Within LDA on r2SCAN+rVV10 geometries, an m-Hf₀.₅Zr₀.₅O₂ (001) slab in vacuum (P21/c, 6 cation layers) (Hf and Zr in alternate planes, 2×1 cell, bare, doped with 1 Sr for Hf and 1 O vacancy per 53 Å² cell, dopants in the second cation layer at the face with the lower vacuum level before doping) (remark: not checked against measurements; includes a lasting rearrangement of the host) is found to have a dopant formation energy with rock-salt SrO as source and monoclinic HfO₂ as sink of 0.216 eV per Sr and a doping-induced change in the vacuum-level step (face with the higher undoped vacuum level minus face with the lower) of 0.43 eV.